Computed values

formula & symmetry & case & theory & result \\
\hline
PtSr$_{2}$O$_{3}$ & #71 & positive charge carriers (holes) & HSE06 with spin–orbit coupling & maximum power factor per unit relaxation time (PF/τ) at 300 K 36 ×10¹⁰ W/(m K² s); maximum power factor per unit relaxation time (PF/τ) at 600 K 55 ×10¹⁰ W/(m K² s); maximum power factor per unit relaxation time (PF/τ) at 900 K 66 ×10¹⁰ W/(m K² s) \\
half-Heusler TaFeSb & F-43m & electrons & HSE06 with spin–orbit coupling & highest power factor normalised by the relaxation time at 600 K with a Seebeck coefficient of magnitude no less than 100 microvolts per K 18 ×10¹⁰ W/(m K² s) \\